Calculated properties

At the r2SCAN level, YCrO4F [C2/m] (remark: without LO-TO splitting) shows a highest optical phonon frequency at Γ of 1009 1/cm.

According to r2SCAN, wurtz-stannite Li2CdSnS4 (300 K) has a phonon thermal conductivity in the a direction inside one 100 nm grain of 4.5 W/mK, a lattice thermal conductivity along the b axis within a single 100 nm grain of 1.5 W/mK and a c-axis κ_ph within one 100 nm crystallite of 2.8 W/mK.

At the r2SCAN+rVV10 level, rhombohedral Cu3TaTe3Se [R3m] (300 K) shows a phonon thermal conductivity in the a direction inside one 100 nm grain of 2.5 W/mK, a lattice thermal conductivity along the b axis within a single 100 nm grain of 2.5 W/mK and a c-axis κ_ph within one 100 nm crystallite of 2.5 W/mK.

According to r2SCAN, monoclinic Zn2AlAsO6 [C2/c] has a c_v at 298 K of 0.537 J/g·K.